Calculated properties

one H substituting for O in amorphous In-Ga-Sn oxide (In:Ga:Sn = 1:1:1) by HSE06 hybrid DFT (remark: a learned potential made the glass; not checked against measurements) -> standard deviation over sites of the reaction energy per H for filling the vacancy from H2 gas, charge state 0 empty and +1 filled, Fermi level at the CBM 0.51 eV, standard deviation over sites of the reaction energy per H for filling the vacancy from H2 gas, charge state +2 empty and +1 filled, Fermi level at the CBM 0.34 eV